PET-OMAD-S+D3(BJ) (machine-learned potential) run on CsKTeBr4I2 (space group I-4m2) finished: max. Γ phonon freq. (computed cell) = 200.3 cm-1
r2SCAN run on LaLu3S4TeSe (space group P1, triclinic) finished: max. Γ phonon freq. (computed cell) = 331.7 cm-1, mixing energy relative to Lu4S4TeSe and La4S4TeSe in the C2/m structure = 23.34 meV per atom
PBEsol run on SrSn4S5 (space group Immm, orthorhombic) finished: max. Γ phonon freq. (computed cell) = 246.3 cm-1
HSE06 run on CsLiCdTeSe (space group C222_1, orthorhombic) finished: max. Γ phonon freq. (computed cell) = 308.5 cm-1, mixing energy relative to CsLiCdTe2 and CsLiCdSe2 in the I-4m2 structure = 7.827 meV per atom
PET-MAD-S 1.6 (machine-learned potential) run on HfTa2C2 (space group Immm, orthorhombic) finished: max. Γ phonon freq. (computed cell) = 690.9 cm-1
PET-OMat-S (machine-learned potential) run on MoAu5 (space group C2/m, monoclinic) finished: max. Γ phonon freq. (computed cell) = 170.8 cm-1
HSE06 run on Ba2SrV2O8 (space group R-3m, rhombohedral) finished: max. Γ phonon freq. (computed cell) = 927.5 cm-1
r2SCAN run on IrBiS (space group P2_13, cubic) finished: max. Γ phonon freq. (computed cell) = 329.3 cm-1
SevenNet-0 (machine-learned potential) run on ordered Ti4FeZn0.5Cd0.5 (space group I4/mmm, tetragonal) (remark: doubtful: it relaxed to a cell whose proportions differ from the given one's by over 8%) finished: max. Γ phonon freq. (computed cell) = 256.8 cm-1, mixing energy relative to Ti4FeZn and Ti4FeCd in the P4/mmm structure = 9.264 meV per atom
r2SCAN run on ordered Rb0.5K0.5TlBr1.5Cl0.5 (space group Pm, monoclinic) finished: max. Γ phonon freq. (computed cell) = 123.4 cm-1, mixing energy relative to RbKTl2Cl4 and RbKTl2Br4 in the P2/m structure = 3.955 meV per atom
r²SCAN+rVV10 run on MgSn2GeO4 (space group I4mm) finished: max. Γ phonon freq. (computed cell) = 591.5 cm-1
r2SCAN run on ordered ZnS0.5Se0.5 (space group C2, monoclinic) finished: max. Γ phonon freq. (computed cell) = 307.6 cm-1
r2SCAN run on ordered RuAl0.75In2.25 (space group P1, triclinic) finished: max. Γ phonon freq. (computed cell) = 349.9 cm-1, mixing energy relative to RuIn3 and RuAl3 in the P42/mnm structure = 29.79 meV per atom
PET-OMat-S+D3(BJ) (machine-learned potential) run on NiAgC4N4 (space group Cmcm, orthorhombic) finished: max. Γ phonon freq. (computed cell) = 2240 cm-1
EAM (force field) run on NiAl2 (space group Fm-3m, cubic) finished: max. Γ phonon freq. (computed cell) = 352.4 cm-1
r²SCAN+D3(BJ) run on ordered Hf0.5Ti0.5S3 (space group Pm, monoclinic) finished: max. Γ phonon freq. (computed cell) = 576.2 cm-1, mixing energy relative to HfS3 and TiS3 in the P21/m structure = 11.46 meV per atom
PET-MAD-S 1.6 (machine-learned potential) run on ordered Sn2.5Si0.5N4 (space group Pm, monoclinic) finished: max. Γ phonon freq. (computed cell) = 908.2 cm-1
SevenNet-l3i5 (machine-learned potential) run on ordered Sr0.25Ca0.75RhSn (space group I4mm, tetragonal) finished: max. Γ phonon freq. (computed cell) = 180.3 cm-1, mixing energy relative to SrRhSn and CaRhSn in the P4/nmm structure = 4.834 meV per atom
r2SCAN run on Hf3VO8 (space group Immm, orthorhombic) finished: max. Γ phonon freq. (computed cell) = 819.7 cm-1, highest spin magnetic moment among all atomic sites = 0.890 Bohr magnetons
rVV10 run on HfSeS4 (space group P-1, triclinic) finished: max. Γ phonon freq. (computed cell) = 325.3 cm-1
HSE06 run on Na3CuAgAuC6 (space group Cm, monoclinic) finished: max. Γ phonon freq. (computed cell) = 2059 cm-1, mixing energy relative to Na3Ag2AuC6 and Na3Cu2AuC6 in the C2/m structure = 0.408 meV per atom
r2SCAN run on Na5F4Br (space group I4/m, tetragonal) finished: max. Γ phonon freq. (computed cell) = 366.4 cm-1
N12 run on Hf2NiS4 (space group Cm, monoclinic) (remark: doubtful: differences from other cells or methods may come from unequal k-meshes, smearings or other settings) finished: max. Γ phonon freq. (computed cell) = 397.6 cm-1
BLYP run on zinc-blende PbTe finished: max. Γ phonon freq. (computed cell) = 93.85 cm-1